Within LDA on PBEsol geometries, Si lattice sites left vacant at random in hexagonal NbSi2 (P6_222, #180) (3.2 defects per 100 lattice sites, i.e. 5% of the Si sublattice) is found to have a density of states at the Fermi level of 0.36 states/(eV atom).
A random distribution of interstitial oxygen in cubic AlRu (Pm-3m, #221) (concentration of 11.8 per 100 host sites) was studied in r2SCAN on PBEsol geometries, where its density of states at the Fermi level equals 0.44 states/(eV atom).
A random distribution of interstitial nitrogen in cubic W (Im-3m, #229) (concentration of 3.0 per 100 host sites) was studied in r2SCAN on PBEsol geometries, where its density of states at the Fermi level equals 0.45 states/(eV atom).
Within LDA on PBEsol geometries, Al randomly substituted for Mo in tetragonal Mo2N (I4_1/amd, #141) (3.1 defects per 100 lattice sites, i.e. 5% of the Mo sublattice) (remark: the perfect host distorts too; even the perfect host changes shape in PBEsol, so it may not keep this structure) is found to have a density of states at the Fermi level of 0.57 states/(eV atom).
Zr randomly substituted for Si in orthorhombic ZrSi (Cmcm, #63) (6.2 defects per 100 lattice sites, i.e. 12% of the Si sublattice) was studied in DFT-PBEsol, where its density of states at the Fermi level equals 0.53 states/(eV atom).
Randomly placed interstitial H atoms in Al (Fm-3m) (2.9 per 100 lattice sites) was studied in DFT-PBEsol, where its density of states at the Fermi level equals 0.40 states/(eV atom).
Within LDA on PBEsol geometries, amorphous AuAl2 (melt-quenched) (remark: a learned potential made the glass) is found to have a density of states at the Fermi level of 0.32 states/(eV atom) and an energy above the Fm-3m crystal of 0.230 eV/atom.
Antisite mixing between the sublattices of cubic ScAl3 (Pm-3m, #221) (chemical long-range order 0.49 on a scale from 0 for random to 1 for ordered) was studied in DFT-PBEsol, where its density of states at the Fermi level equals 0.57 states/(eV atom) and its ΔE per atom with respect to the ideal crystal equals 0.219 eV per atom.
Within DFT-r2SCAN, a free-standing 0.48 nm diameter [001] nanowire of Ni2Si (Pnma) (12 atoms per repeat, as Ni8Si4) (remark: magnetic here, unlike the bulk, perhaps spuriously; functionals differ widely on its moments; its moments gain little, and may vanish with more k-points) is found to have a density of states at the Fermi level of 0.632 states/(eV atom).
An unsupported (100) film with a thickness of 0.45 nm, made of cubic AlRh (Pm-3m, #221) (3-layer slab, Al-terminated on both sides) was studied in RPBE on rescaled r2SCAN geometries (remark: the relaxation wasn't fully converged; functionals differ widely on its moments), where its density of states at the Fermi level equals 0.893 states/(eV atom).
An unsupported (100) film with a thickness of 0.77 nm, made of cubic Ir (Fm-3m, #225) (4 atomic layers thick, top surface covered by an ordered oxygen overlayer at 6.7 atoms nm⁻²) was studied in RPBE on rescaled r2SCAN geometries, where its density of states at the Fermi energy per conductor atom equals 1.37 states/(eV atom).
Within LDA on PBEsol geometries, N lattice sites left vacant at random in cubic TiN (Fm-3m, #225) (5.8 defects per 100 lattice sites, i.e. 12% of the N sublattice) is found to have a density of states at the Fermi level of 0.42 states/(eV atom).
Within DFT-PBEsol, Al2Ti in the amorphous state (quenched from the melt) (remark: a learned potential made the glass) is found to have a density of states at the Fermi level of 0.68 states/(eV atom) and an energy above the Cmmm crystal of 0.239 eV/atom.
Hf lattice sites left vacant at random in cubic HfN (Fm-3m, #225) (5.8 defects per 100 lattice sites, i.e. 12% of the Hf sublattice) was studied in DFT-PBEsol, where its density of states at the Fermi level equals 0.22 states/(eV atom).
Within PBEsol on rescaled r2SCAN geometries, an unsupported (111) film with a thickness of 1.84 nm, made of cubic CoSi2 (Fm-3m, #225) (18 atomic layers, Si termination top and bottom, bulk-truncated d12(Si–Co) = 0.77 Å) is found to have a density of states at the Fermi level of 0.520 states/(eV atom).
Within DFT-r2SCAN, a free-standing 1.78 nm thick (101) film of WSi2 (I4/mmm) (18 atomic layers, both faces Si-terminated and cut 0.99 Å above the next W layer) is found to have a density of states at the Fermi level of 0.371 states/(eV atom).
A free-standing 0.48 nm diameter [100] nanowire of Mo3Si (Pm-3n) (6 atoms per repeat, as Mo4Si2) was studied in PBEsol + non-self-consistent spin-orbit coupling on rescaled r2SCAN geometries, where its N(EF) (with broadening, EF within the gap) equals 0.0218 states/(eV atom).
Within r2SCAN on PBEsol geometries, H randomly substituted for N in cubic TaN (Fm-3m, #225) (2.9 defects per 100 lattice sites, i.e. 6% of the N sublattice) (remark: the perfect host distorts too) is found to have a density of states at the Fermi level of 0.29 states/(eV atom).
Randomly placed Cu atoms on Al sites in IrAl (Pm-3m) (6.1 per 100 lattice sites, or 12% of the Al sites) was studied in LDA on PBEsol geometries, where its density of states at the Fermi level equals 0.17 states/(eV atom).
Randomly placed Al atoms on Ta sites in Al3Ta (I4/mmm) (D022 structure, 6.2 per 100 lattice sites, or 25% of the Ta sites) was studied in DFT-PBEsol, where its density of states at the Fermi level equals 0.30 states/(eV atom).
Within DFT-PBEsol, a random distribution of interstitial oxygen in trigonal Al3Ni2 (P-3m1, #164) (3.0 per 100 host sites, initial site from a DFT search) (remark: the interstitials may not be on their most stable site; many interstitials left their starting site) is found to have a density of states at the Fermi level of 0.27 states/(eV atom).
Within PBEsol + non-self-consistent spin-orbit coupling on rescaled r2SCAN geometries, a free-standing 1.26 nm diameter [100] nanowire of Mo (Im-3m) (25 atoms per repeat) is found to have a density of states at the Fermi level of 1.08 states/(eV atom).
An unsupported (110) film with a thickness of 1.41 nm, made of tetragonal Al2Cu (I4/mcm, #140) (13-layer slab, Al-terminated on both sides, outermost Al–Al interlayer spacing 1.35 Å before relaxation) was studied in PBEsol on rescaled r2SCAN geometries, where its density of states at the Fermi level equals 0.376 states/(eV atom).
An isolated [001] nanowire with a diameter of 0.82 nm, made of orthorhombic TiSi (Pnma, #62) (18-atom Ti9Si9 repeat unit) was studied in PBEsol on rescaled r2SCAN geometries, where its density of states at the Fermi level equals 0.702 states/(eV atom).
Within RPBE on rescaled r2SCAN geometries, an unsupported (100) film with a thickness of 3.1 nm, made of cubic Au (Fm-3m, #225) (15 monolayers) is found to have a density of states at the Fermi level of 0.302 states/(eV atom).
An isolated [001] nanowire with a diameter of 0.45 nm, made of tetragonal AlTi (P4/mmm, #123) (indices of the four-atom cell, 4 atoms per repeat, as Al2Ti2) was studied in RPBE on rescaled r2SCAN geometries, where its density of states at the Fermi level equals 0.519 states/(eV atom).
Within PBEsol on rescaled r2SCAN geometries, an unsupported (001) film with a thickness of 0.84 nm, made of orthorhombic NiSi (Pnma, #62) (12 atomic layers, Si termination top and bottom, bulk-truncated d12(Si–Ni) = 0.59 Å) (remark: a slightly lower magnetic state may exist) is found to have a density of states at the Fermi level of 0.548 states/(eV atom).
Within RPBE on rescaled r2SCAN geometries, an unsupported (0001) film with a thickness of 1.51 nm, made of hexagonal Os (P6_3/mmc, #194) (7 monolayers) is found to have a density of states at the Fermi level of 0.960 states/(eV atom).
Within DFT-PBEsol, a free-standing 1.73 nm thick (100) film of Co (Fm-3m) (10 atomic layers) is found to have a density of states at the Fermi level of 1.16 states/(eV atom).
Within RPBE on rescaled r2SCAN geometries, a free-standing 1.21 nm thick (100) film of TaAs (I41md) (7 atomic layers) (remark: functionals differ widely on its moments) is found to have a density of states at the Fermi level of 0.377 states/(eV atom).
Si randomly substituted for Cu in cubic Cu (Fm-3m, #225) (concentration of 5.8 per 100 host sites) was studied in LDA on PBEsol geometries, where its density of states at the Fermi level equals 0.29 states/(eV atom).
An isolated [111] nanowire with a diameter of 1.24 nm, made of cubic Nb (Im-3m, #229) (19 atoms per unit cell) was studied in RPBE on rescaled r2SCAN geometries (remark: functionals differ widely on its moments), where its density of states at the Fermi level equals 1.32 states/(eV atom).